First-principles data

Crystal	Case	Functional	Remark	Gallium-71 quadrupolar coupling C_Q [MHz]
amorphous InGaZnO4 of low density (5.24 g/cm³)	Ga atom (bonded to 4 O at 1.81 to 1.88 Å) (the 2nd highest in coupling of 4 such), defect-free, quenched sample 3	LAK on r²SCAN geometries	such values missed their lab check; a learned potential made the glass	-9.0
amorphous InGaZnO_x (In/Ga/Zn molar ratio 1/2/1)	Ga atom (bonded to 5 O at 1.87 to 2.03 Å), quenched, defect-free, sample ID 1	HSE06 on r²SCAN geometries	such values missed their lab check; a learned potential made the glass	9.0